Computed values

optB88-vdW//rev-vdW-DF2 run on NH2N(ads) → NH2(ads) + N(ads) on the Mo(321) surface (remark: the same calculation in rev-vdW-DF2 missed its lab check) finished: Ea from the adsorbed reactant = 0.46 eV
GGA-PBEsol run on lanthanum-doped zinc blende GaN, 4.17 at.% on the cation sublattice, stress-free, one quasi-random Ga46La2N48 cell (remark: not checked against measurements) finished: relative energy (wurtzite phase = 0) = 17.4 meV per formula unit
PBEsol on rescaled r²SCAN geometries run on Al2Pt in Fm-3m, chlorine in an interstitial position, under 1 bar of Cl2, if no compound forms (remark: not checked against measurements; a lower, broken-up form of the interstitial isn't counted) finished: base-10 logarithm of the solid solubility of chlorine at 100 °C in atoms per matrix atom = -31.1, base-10 logarithm of the solid solubility of chlorine at 400 °C in atoms per matrix atom = -18.4, base-10 logarithm of the solid solubility of chlorine at 800 °C in atoms per matrix atom = -12.4
CCSD(T)//ωB97X-D3(BJ) run on SeF2 → SeF + F (gas phase) (remark: not checked against measurements) finished: bond dissociation energy (BDE) at 0 K = 3.57 eV
rev-vdW-DF2 run on W_6/1T-PtSe2 (monolayer), unreacted with the surface (remark: the same calculation in r2SCAN+rVV10 missed its lab check; a larger cell may hold a lower, longer shape; rests on an intact structure that is metastable against reacting with the surface; the flat form isn't level) finished: energy of the heaped or upright form less the flat-lying form = -3.02 eV
HSE06 on r²SCAN+rVV10 geometries run on ZrO2 in the tetragonal P42/nmc structure with Y replacing 12.5% of the cations, charge-balanced by vacancies on 3.12% of the O sites, stress-free, one quasi-random Zr28Y4O62 cell (remark: not checked against measurements) finished: calculated energy gap (counting any defect levels) = 5.58 eV
scalar-relativistic CCSD(T) run on isolated F⁰–Nb⁰ atom pair, lowest electronic state found, relative to the separate atoms (remark: not checked against measurements; less sure, as one determinant describes the pair poorly) finished: interaction energy at a separation of 1.6 Å = -4.591 eV
DD-PBE0 on r²SCAN geometries run on an extra Ga atom in hydrogenated amorphous carbon (a-C:H) with 36% H, charge 0, mean over cells (remark: not checked against measurements; the glass is a bond-switching model; charge or spin leaves the guest in some cells; a lower path may be missing) finished: migration barrier over 10 Å from the lowest-energy site = 2.67 eV
ωB97M-V//ωB97X-D3(BJ) run on the gas-phase dissociative electron attachment e⁻ + Ta(SiH3)Cl4 → Ta(SiH3)Cl3⁻ + Cl (remark: not checked against measurements) finished: minimum energy thermochemically required for the reaction at 0 K = 1.69 eV
detailed balance with unit sticking on RPBE//rev-vdW-DF2 run on adsorbed AlI3 on Cu(111) (remark: the same calculation in rev-vdW-DF2 missed its lab check on binding energies) finished: log10 of the desorption rate constant in s⁻¹ at 200 °C = 7.4, log10 of the desorption rate constant in s⁻¹ at 300 °C = 8.9, log10 of the desorption rate constant in s⁻¹ at 400 °C = 10.0
binary-encounter-Bethe (BEB) theory on Hartree-Fock orbitals with an ωB97M-V threshold run on gaseous EtC≡CEt, name: 3-hexyne finished: peak total electron-impact ionisation cross-section = 14.9 Å²
LDA run on antipolar orthorhombic (Pbca) HfO2 doped with 3.12 cat.% Ca, charge-compensated by oxygen vacancies on 1.56% of the O sites, clamped to the polar phase's (111) plane at -2% biaxial strain, in its own lowest orientation, one quasi-random Hf31CaO63 cell (remark: not checked against measurements) finished: shortest edge length of the pseudo-cubic unit cell = 4.925 Å, middle pseudocubic lattice parameter = 4.989 Å, largest of the three pseudocubic cell lengths = 5.145 Å